At the PBEsol level, MgSc3S (space group Pm-3m) shows a D(E) averaged from about 0.4 eV below to about 0.4 eV above EF of 0.871 states/eV per atom, a polycrystalline shear modulus in the Voigt-Reuss-Hill approximation of 49.15 GPa, an isotropic Young's modulus in the Voigt–Reuss–Hill (VRH) scheme of 120.5 GPa, an elastic stiffness constant C11 of 176.1 GPa, an elastic stiffness constant C12 of 21.59 GPa and an elastic stiffness constant C44 of 36.02 GPa.